{"compound": "Sr2NiCoO5", "space_group": "Ima2, orthorhombic", "method": "r²SCAN+U", "formation energy per atom [eV/atom]": -2.03}